- Bi2WO6 in Pca21: r²SCAN+rVV10 mass density 9.59 g cm⁻³, ΔE vs. competing phases -51 meV/atom, cohesive energy of the solid 5.30 eV atom⁻¹; vs experimental value: density 9.5 g/cm³
- Ba3Ir(CN)3 in P63/m, #176: DD-r²SCANH with spin-orbit coupling energy by which the lowest direct gap exceeds the band gap with the DD-r2SCANH functional 0.60 eV
- LaNi2Zn3 in P6/mmm, #191: DFT (r2SCAN) average vacancy-set energy 1.33 eV
- FeCo3Ga2 in P4/mmm, (110) surface: DFT (r2SCAN) surface formation energy 1.9 J/m²